DFT results

With DFT (r2SCAN), we obtain for ordered CaHf₀.₅Zr₀.₅Sb₁.₅P₀.₅ (Pm) a density of states within about 0.4 eV of the Fermi level of 0.215 states/eV per atom, a highest zone-centre vibration of the computed cell of 249.8 cm⁻¹ and an energy of mixing from Ca2HfZrSb4 and Ca2HfZrP4 in the P2/m structure of 37.25 meV/atom. With r²SCAN0, we obtain for Pb₂ZnO₃ (Immm) a calculated smallest direct gap of 2.510 eV. Calculations on Zn₂Sn₂Bi₃As (C2) with WC (remark: doubtful: it includes the strain energy of another functional's geometry) yield an energy of formation of 0.05 eV/atom. Calculations on CaCuGe (P-6m2) with DFT (r2SCAN) yield a Drude plasma energy (mean over directions) of 5.121 eV, a Drude plasma energy (in the basal plane) of 4.017 eV, a Drude plasma energy (along c) of 6.812 eV, a resistivity times mean free path, ρλ (mean over directions) of 16.18 10⁻¹⁶ Ω m², a resistivity times mean free path, ρλ (in the basal plane) of 23.48 10⁻¹⁶ Ω m² and a resistivity times mean free path, ρλ (along c) of 9.969 10⁻¹⁶ Ω m². Calculations on LaScNi₄In₂ (P-6m2) with r²SCAN+rVV10+SOC yield a volume of 17.4 Å³/atom. With DFT (r2SCAN), we obtain for SrCdF4 (Cmc21) a mean electronic relative permittivity of 2.289 and a long-wavelength refractive index (mean over directions) of 1.513. With MACE-MPA-0 (machine-learned potential), we obtain for TiNb5W2Al4 (I4mm) a highest zone-centre vibration of the computed cell of 306.9 cm⁻¹ and an energy of mixing from Ti3WAl2 and Nb3WAl2 in the P4/mmm structure of 1.303 meV/atom. Calculations on BeZn₃Te₄ (P-4m2) ((100) biaxial strain, ε_∥ = +2.4%, ε_⊥ = 0) with DD-RSH-CAM+SOC yield a calculated smallest direct gap of 2.377 eV. Calculations on Ca₃AsF₃ (P2₁/m) with hybrid DFT (HSE06) yield a mean electron mass of 0.47 m_e. Calculations on KInS2 (I-4m2) with DFT (PBEsol) yield an elastic Debye temperature of 233.3 K. Calculations on HfTaIn4 (P4/mmm) (+1% biaxial strain in the (001) plane) with DFT (r2SCAN) yield a lattice constant a of 4.322 Å, a lattice constant c of 7.270 Å, a density of 10.01 g/cm³, a mean distance to the nearest neighbour of 2.926 Å, a shortest distance from Ta to its first shell of neighbours of 3.056 Å and a longest distance from Ta to its first shell of neighbours of 3.087 Å. With r²SCAN+D3(BJ)+SOC, we obtain for NbWGe₂Si₂ (C2/m) a volume of 14.6 Å³/atom. With GW (G₀W₀@r²SCAN), we obtain for Ba₂Sr₂P₂O (I4/mmm) (biaxially strained by +2% in the (001) plane) a calculated smallest direct gap of 1.554 eV. With PET-MAD-S 1.6 (machine-learned potential), we obtain for Mg₂In₂O₅ (R3m) a volume of 12.9 Å³/atom. Calculations on SrLaIr (Cmcm) with DFT (r2SCAN) (remark: without LO-TO splitting) yield a top optical phonon of 127 cm-1. With BLYP, we obtain for Nb₄NiRu (P2/m) (remark: doubtful: it includes the strain energy of another functional's geometry) an energy of mixing from Nb2Ru and Nb2Ni in the I4/mmm structure of 81.45 meV/atom. With DFT (r2SCAN), we obtain for wolframite indium tantalate (uniaxially strained by +1% along [010], zero transverse strain) an energy relative to the unstrained cell of 0.988 meV/atom and a uniaxial stress, positive in tension of 2.599 GPa. With DFT (PBEsol), we obtain for Sc₂ZrAl₆ (P6/mmm) a density of states within about 0.2 eV of the Fermi level of 0.343 states/eV per atom, a shear modulus (Hill average) of 72.28 GPa, a Young's modulus (Hill average) of 173.8 GPa, an elastic constant C11 of 198.8 GPa, an elastic constant C12 of 58.46 GPa and an elastic constant C13 of 54.77 GPa. Calculations on Ti₄Ta₄CrMo (P-1) with optB88-vdW yield a density of states within about 0.2 eV of the Fermi level of 1.263 states/eV per atom. With hybrid DFT (HSE06), we obtain for Cs₃AgBr₂ (I4/mmm) a calculated smallest direct gap of 2.039 eV. Calculations on MgRhAgGa (F-43m) with hybrid DFT (HSE06) yield a calculated band gap of 0.00 eV. With RPA@PBEsol, we obtain for full-Heusler MnCo₂Sb (remark: doubtful: it includes the strain energy of another functional's geometry) an energy of formation of -0.14 eV/atom. Calculations on Al6Si5 (R-3c) (-1.6% biaxial strain in the (0001) plane) with DFT (r2SCAN) yield an energy relative to the unstrained cell of 5.368 meV/atom and a mean in-plane stress, positive in tension of -2.837 GPa. With DFT (PBEsol), we obtain for PdAl (R-3m) a density of states within about 0.4 eV of the Fermi level of 0.324 states/eV per atom and a highest zone-centre vibration of the computed cell of 280.1 cm⁻¹.